rev-vdW-DF2 gives adsorbed CHCHC on Sc–Si-terminated ScSi(010) (lattice constants ordered c < a < b) a shortest adsorbate-to-substrate C–Si bond distance of 1.92 Å, a shortest adsorbate-to-substrate C–Sc bond distance of 2.30 Å, a length of the longest C-C bond within the adsorbed species of 1.44 Å and a max. C-H bond length (adsorbate) of 1.11 Å.